Calculated properties

Compound	Symmetry	Case	Method	Remark	Result
cubic ordered ZnSe$_{0.25}$S$_{0.75}$	P-43m	tantalum atom occupying a zinc lattice site, an ordered alloy, with the pure elements as reservoirs	HSE06	a hybrid suits this metal reservoir poorly; not checked against measurements	formation energy with Fermi level in mid gap 2.15 eV; most stable charge with Fermi level in mid gap 1 e; formation energy with Fermi level at valence band top (charge +3) -1.13 eV; formation energy with Fermi level at valence band top (charge +2) -0.51 eV; formation energy with Fermi level at valence band top (charge +1) 0.63 eV; formation energy with Fermi level at valence band top (charge 0) 3.36 eV
α-cristobalite SiO$_2$(101) surface with 4.9 single silanol groups per nm²	-	band of the bend of OH bonded to Hf and Si (one mode per cell) at the reacting site before the step O-HfCl3* + H2O → O-HfCl2(OH)* + HCl (earlier: HfCl4 binds at O-H and loses Cl as HCl), 1.6 nm² cell	rev-vdW-DF2	not checked against measurements	infrared intensity (per cell, field normal to the surface) 110 km/mol